triclinic Rb2Li2SiO4 (P-1) | r2SCAN meta-GGA | volume 14.2 Å^3/atom
tetragonal CaPd8Pt4 (I4/mmm) | r2SCAN meta-GGA | volume 16.6 Å^3/atom